Crystal & Space group & Theory & Maximum long-time d-shell magnetic moment in the paramagnetic phase [μB] & Maximum instantaneous local moment of a d shell [μB] & Quasiparticle mass enhancement \\
\hline
V2PdAuS4 & P312 & PBEsol+DMFT & 0.245 & 1.814 & 1.268 \\